First-principles data

## CrF3 (Fd-3m)
HSE results
calculated lowest direct bandgap: 5.23 eV

## PdPt$_{12}$Zn$_3$ (P4/mmm)
r²SCAN results
interband imaginary permittivity ε″ at 0.5 eV: 123
interband imaginary permittivity ε″ at 0.75 eV: 96
interband imaginary permittivity ε″ at 1 eV: 69
interband imaginary permittivity ε″ at 1.25 eV: 42
interband imaginary permittivity ε″ at 1.5 eV: 33
interband imaginary permittivity ε″ at 2 eV: 21

## KCuPaS$_4$ (P2$_1$/m)
r²SCAN results
interband imaginary permittivity ε″ at 3 eV: 4.4
interband imaginary permittivity ε″ at 5 eV: 3.8

## Zr$_3$Ni$_6$Si$_5$ (Pmmn)
r²SCAN results
formation energy: -0.82 eV per atom